compound & space group & method & ΔH$_{f}$ [eV/atom] \\
\hline
Ac5SiSe4 & I4/m & r²SCAN+rVV10 & -1.95 \\